Calculated properties

Q: What does r²SCAN give for a Zn atom (bonded to 4 O; 3.12 Å from the defect) at interstitial H (charge -1; as a hydroxyl; nearest metals Ga at 2.4 Å, Zn at 2.5 Å, Zn at 2.5 Å, Ga at 2.8 Å and Ga at 3.0 Å) in amorphous Ga-Zn oxide (Ga:Zn = 1:1) (remark: such values missed their lab check; a learned potential made the glass; metals trap two of the electrons)?
A: The ⁶⁷Zn quadrupolar coupling constant C_Q is 26.2 MHz and the quadrupolar asymmetry is 0.71.

Q: What does HSE06 on r2SCAN geometries give for a Zn atom (bonded to 4 O at 1.92 to 2.06 Å) in amorphous In-Zn oxide (In:Zn = 1:5) (defect-free, quenched sample 5) (remark: such values missed their lab check; a learned potential made the glass)?
A: The ⁶⁷Zn quadrupolar coupling constant C_Q is -18.4 MHz.

Task: estimate the r²SCAN result for a Zn atom (neighbours O at 1.93, 1.94, 2.09 and 2.19 Å; nearest metal Zn at 2.80 Å; 3.3 Å from the defect) at an O vacancy (charge +2; the missing O was bonded to 4 Zn; nearest metals Zn at 2.0 Å, Zn at 2.2 Å, Zn at 2.6 Å, Zn at 2.9 Å and Zn at 3.3 Å) in amorphous gallium-zinc oxide (1:5 Ga:Zn) (remark: such values missed their lab check; a learned potential made the glass; the sign means little, as η is near 1).
Answer: ⁶⁷Zn quadrupolar coupling constant C_Q 31.9 MHz and quadrupolar asymmetry 0.92

Q: What does LAK on r2SCAN geometries give for a Zn atom (neighbours O at 1.92, 1.93, 2.05 and 2.12 Å; nearest metal Ga at 2.78 Å; 3.74 Å from the defect) at an O vacancy (charge +2; the missing O was bonded to 2 Ga and 2 Zn; nearest metals Ga at 1.9 Å, Zn at 2.4 Å, Ga at 2.4 Å, Zn at 2.5 Å and Zn at 3.6 Å) in amorphous indium gallium zinc oxide with an atomic ratio of In:Ga:Zn = 2:1:3 (remark: such values missed their lab check; a learned potential made the glass; includes a lasting rearrangement of the glass)?
A: The ⁶⁷Zn quadrupolar coupling constant C_Q is 27.2 MHz and the quadrupolar asymmetry is 0.42.

Q: What does r²SCAN give for a Zn atom (bonded to 4 O and 1 H; to 4 O without the defect; 1.87 Å from the defect) at an O vacancy holding one H (charge -1; as H on metal; the missing O was bonded to 2 Ga and 1 Zn; nearest metals Ga at 1.7 Å, Zn at 1.9 Å, Ga at 2.5 Å, Zn at 3.2 Å and Ga at 3.3 Å) in amorphous indium gallium zinc oxide with an atomic ratio of In:Ga:Zn = 1:3:6 (remark: such values missed their lab check; a learned potential made the glass; it may ionize in a larger cell; metals trap two of the electrons, and in HSE06 such forms are almost never as stable as charge +1)?
A: The ⁶⁷Zn quadrupolar coupling constant C_Q is -25.1 MHz and the quadrupolar asymmetry is 0.67.

Task: estimate the HSE06 on r2SCAN geometries result for a Zn atom (bonded to 4 O; 3.24 Å from the defect) at an O vacancy (charge +2; the missing O was bonded to 2 In and 2 Zn; nearest metals Zn at 2.2 Å, In at 2.5 Å, In at 2.6 Å, Zn at 2.7 Å and Zn at 3.1 Å) in amorphous In-Zn oxide (In:Zn = 1:2) (remark: such values missed their lab check; a learned potential made the glass).
Answer: ⁶⁷Zn quadrupolar coupling constant C_Q -11.8 MHz

Task: estimate the LAK on r2SCAN geometries result for a Zn atom (bonded to 4 O and 1 H; to 4 O without the defect; 2.19 Å from the defect) at an O vacancy with one H 2.3 Å away (charge -1; as H on metal; the missing O was bonded to 2 Ga and 1 Zn; the metals nearest to the vacant site are Zn at 1.2 Å, Ga at 1.7 Å, Ga at 2.5 Å, Ga at 3.0 Å and Ga at 3.1 Å) in amorphous gallium-zinc oxide (2:1 Ga:Zn) (remark: such values missed their lab check; a learned potential made the glass; metals trap two of the electrons).
Answer: ⁶⁷Zn quadrupolar coupling constant C_Q -19.5 MHz